r2SCANh predicts that ordered Sn0.4Si0.6 in C2/m, #12 has a calculated band-gap energy of 0.8 eV. HSE06+BSE gives KAgF2 in P63/mmc (-3% biaxial strain in the (11-20) plane) a binding energy of the first direct exciton of 1.699 eV. DFT-HSE06 predicts that antimony(III) sulfide in P2_1/m, #11 has a mean radius of the first coordination shell around the sulfur site of 2.766 Å. DFT-PBEsol predicts that TiS2 in P42/mnm has a N(E) within ~0.2 eV of E_F of 0.135 states/eV per atom. DFT-HSE06 predicts that CaPtAl in P-62m, #189 (remark: without LO-TO splitting) has a top zone-centre optical mode of 339 cm⁻¹. DFT-r2SCAN gives MnNbPt2 in P4/mmm, #123 a N(E) within ~0.2 eV of E_F of 0.325 states/eV per atom, a ⟨v_F⟩ of 4.733 10⁵ m/s, a spin polarization P close to the Fermi level of -56.79 % and a maximum site-projected spin moment of 3.357 μ_B. DFT-r2SCAN gives CaBi2ZrO6 in R3 (at 1.5 GPa) a calculated lowest direct bandgap of 3.694 eV. DFT (LDA) predicts that InAl2P2As in P3m1, #156 has a volume of 22 Å^3/atom. HISS predicts that FePtNi4 in P2/m, #10 has a N(E) within ~0.4 eV of E_F of 0.249 states/eV per atom, a spin polarization P close to the Fermi level of -22.20 % and a maximum site-projected spin moment of 3.557 μ_B. MS0 predicts that Sr2Bi2O2Te3 in C2/m has a calculated band-gap energy of 1.0 eV. DFT-r2SCAN gives CaIr2Al3 in P4/mmm a N(E) within ~0.2 eV of E_F of 0.235 states/eV per atom. DFT-r2SCAN predicts that Be2Si2P3Sb in C2, #5 (remark: without LO-TO splitting) has a top zone-centre optical mode of 572 cm⁻¹.